formula  symmetry  system  theory  result  measured
Al4Rh2O9  #12  -  HSE06  enthalpy of formation -2.4 eV per atom  -
BSF7  #196  -  a learned potential, harmonic, on a structure that the potential relaxed and DFT didn't  wavenumber of the lowest-lying q = 0 optical phonon computed with an ML potential (negative for an unstable mode) -18 cm⁻¹; highest Γ-point phonon frequency without LO-TO splitting (machine-learning potential) 1308 cm⁻¹; lowest cell-doubling zone-boundary phonon frequency (MLIP, imaginary modes shown as negative) -18 cm⁻¹; MLIP minimum phonon frequency ω_min (negative if imaginary, otherwise 0) -18 cm⁻¹; MLIP maximum phonon frequency 1308 cm⁻¹  -
KNbWO6  #3  -  self-consistent phonons (a learned potential corrected by r2SCAN+U, on DFT's structure as the potential relaxed it when warm)  dynamical stabilization temperature from SCPH with an r2SCAN+U-corrected potential 0.0 K; σ (anharmonicity, no ZPM, 600 K, SCPH, r²SCAN+U-corrected potential) 0.32; lowest static phonon frequency among cell-doubling modes, from SCPH at 600 K using an r2SCAN+U-corrected interatomic potential 52 cm⁻¹; SCPH-renormalized static frequency of the softest optical phonon at q = 0 and T = 600 K in an ML potential corrected to r2SCAN+U 70 cm⁻¹; SCPH static frequency of the lowest Γ-point optical mode (if polar) at 600 K with a machine-learned potential corrected to r2SCAN+U 70 cm⁻¹; static ω_min in the supercell (SCPH, 600 K, r2SCAN+U-corrected MLIP) 52 cm⁻¹  -
ZnIn2SnP4  #121  temperature: 300  Boltzmann equation in PET-MAD, on a structure that the potential relaxed and DFT didn't  orientationally averaged κph at T = 300 K from the BTE with MLIP force constants 37.93 W m⁻¹ K⁻¹; largest principal value of the lattice thermal conductivity tensor at 300 K (machine learning interatomic potential, phonon BTE) 37.95 W m⁻¹ K⁻¹; lowest principal lattice thermal conductivity (LTC) at 300 K from a phonon BTE calculation with a machine learning potential (MLP) 37.90 W m⁻¹ K⁻¹; lattice thermal conductivity anisotropy ratio κ_max/κ_min at 300 K (BTE, machine-learned potential) 1.00; mean lattice contribution to the thermal conductivity at 300 K with all elements monoisotopic (Boltzmann equation, machine-learnt potential) 40.37 W m⁻¹ K⁻¹; average fractional linewidth Γ/ω at T = 300 K from the phonon BTE with an ML potential 0.35 %  -
Ga6Se5S4  #59  -  HSE06+D3  calculated E_gap 1.8 eV  -
LuScAl2O6  Pmc21  -  HSE06  calculated E_gap 6.4 eV  -
AlNOF4  #7  -  HSE06  calculated smallest direct gap 4.60 eV  -
ordered Mg2.5Zn0.5SbAs  #156  temperature: 300, bands: hse06, carriers: electrons, doping: 19  phonons at Γ and the response to a field (r2SCAN)  DC dielectric constant specified in the AMSET settings 26.9; effective energy of the polar optical phonons 27 meV  -
LaCrOS2  #62  -  HSE06  calculated smallest direct gap 2.31 eV  -
PbHgS  #11  temperature: 600, bands: hse06, doping: 20  Boltzmann transport at a constant relaxation time (r2SCAN's bands fitted to HSE06's, with spin-orbit coupling)  CRTA Seebeck coefficient α at a p-type carrier density of 10²⁰ cm⁻³ and 600 K 173 μV/K; conductivity effective mass at a hole concentration of 10²⁰ cm⁻³ and 600 K 0.27 m_e; p-type Fermi surface complexity factor Nv*K* at 10²⁰ cm⁻³ and 600 K 5.3; p-type power factor maximised over carrier concentration at 600 K for a 10 fs scattering time 31.4 μW/(cm K²); p-type PF_max (best axis, 600 K, τ = 10 fs) 67.7 μW/(cm K²); p-type PF_best/PF_worst at 600 K and the optimal doping for the best axis 7.3  -
K8NbMo7O24  Pm-3m  -  r²SCAN  bulk elastic modulus 207 GPa  -
trigonal Mg3Bi2  -  -  r2SCAN+rVV10  calculated density 5.91 g cm⁻³; decomposition energy ΔEd (compound minus competing phases) -75 meV per atom; cohesive energy 2.42 eV per atom  density = 5.945 g/cm³ (298 K)